First-principles data

Compound; Symmetry; System; Functional; Remark; Result
HfSi2N4; Cc; -; SCAN; doubtful: it includes the strain energy of another functional's geometry; formation enthalpy -1.35 eV atom⁻¹
In4Ga2NSb5; P3m1; -; DFT (r2SCAN); doubtful: it includes the strain energy of another functional's geometry; formation enthalpy -0.03 eV atom⁻¹
NbSnSSe3; P3m1; -; DFT (LDA); doubtful: it includes the strain energy of another functional's geometry; formation enthalpy -0.50 eV atom⁻¹
AlB5N6; R32; ε_biax = -1% in the (0001) plane; GFN1-xTB (tight binding); -; "hole eff. mass (directional harmonic avg.) 1.441 m_0; total energy per atom referenced to zero strain 5.833 meV atom⁻¹; mean in-plane normal stress in the tension-positive convention -9.298 GPa"